Simulation summary

DFT (PBEsol) predicts that a neutral Te monovacancy (site 2 of 2) in Mg6SeSTe4 (C2/m) (calculated in a cell of 36 atoms) has a mean radial shift ⟨Δr⟩ of the defect's first neighbours (negative if inward) of -0.132 Å and a maximum host-atom displacement Δr_max of 0.474 Å. DFT (PBEsol) predicts that a neutral Si monovacancy in zinc-blende SiGe (F-43m) (calculated in a cell of 54 atoms) has a mean radial shift ⟨Δr⟩ of the defect's first neighbours (negative if inward) of -0.215 Å and a maximum host-atom displacement Δr_max of 0.215 Å. rev-vdW-DF2 predicts that a neutral W monovacancy in WMoSe3Te (P3m1) (calculated in a cell of 24 atoms) has a mean radial shift ⟨Δr⟩ of the defect's first neighbours (negative if inward) of -0.003 Å and a maximum host-atom displacement Δr_max of 0.357 Å. DFT (PBEsol) predicts that a neutral Ga monovacancy (site 2 of 2) in InGa2Al3N6 (P3m1) (calculated in a cell of 36 atoms) has a mean radial shift ⟨Δr⟩ of the defect's first neighbours (negative if inward) of 0.228 Å and a maximum host-atom displacement Δr_max of 0.230 Å. PBE+D3(BJ) predicts that a neutral Te vacancy in Mo2Se3Te (Pmm2) (24-atom cell) has a mean radial shift ⟨Δr⟩ of the defect's first neighbours (negative if inward) of -0.091 Å and a maximum host-atom displacement Δr_max of 0.115 Å. PBE+D3(BJ) predicts that a neutral Se monovacancy (next to 3 Ti) in TiMoSe4 (P-6m2) (calculated in a cell of 24 atoms) has a mean radial shift ⟨Δr⟩ of the defect's first neighbours (negative if inward) of 0.253 Å and a maximum host-atom displacement Δr_max of 0.611 Å. DFT (PBEsol) predicts that a neutral O monovacancy (next to 2 Hf and 1 Ti) in Hf2TiVO8 (P2/m) (calculated in a cell of 24 atoms) has a mean radial shift ⟨Δr⟩ of the defect's first neighbours (negative if inward) of 0.088 Å and a maximum host-atom displacement Δr_max of 0.175 Å. DFT (PBEsol) predicts that a neutral N monovacancy (next to 2 Ge and 1 Si) in Ge3Si3N8 (R3) (calculated in a cell of 28 atoms) has a mean radial shift ⟨Δr⟩ of the defect's first neighbours (negative if inward) of -0.109 Å and a maximum host-atom displacement Δr_max of 0.298 Å. rev-vdW-DF2 gives a neutral O vacancy (next to 1 Cd, 1 Mg and 2 Sn) in Mg2CdSnO4 (Pm) (32-atom cell) a mean radial shift ⟨Δr⟩ of the defect's first neighbours (negative if inward) of -0.089 Å and a maximum host-atom displacement Δr_max of 0.477 Å. PBE+D3(BJ) predicts that a neutral Mo vacancy (next to 3 S and 3 Se) in TiMoS2Se2 (P3m1) (36-atom cell) has a mean radial shift ⟨Δr⟩ of the defect's first neighbours (negative if inward) of 0.028 Å and a maximum host-atom displacement Δr_max of 0.167 Å. DFT (PBEsol) predicts that a neutral Te monovacancy in LiGaTe2 (P-4m2) (calculated in a cell of 32 atoms) has a mean radial shift ⟨Δr⟩ of the defect's first neighbours (negative if inward) of -0.198 Å and a maximum host-atom displacement Δr_max of 0.662 Å. DFT (PBE) predicts that a neutral Zr monovacancy in ZrTiN2 (P4/mmm) (calculated in a cell of 32 atoms) has a mean radial shift ⟨Δr⟩ of the defect's first neighbours (negative if inward) of 0.011 Å and a maximum host-atom displacement Δr_max of 0.118 Å.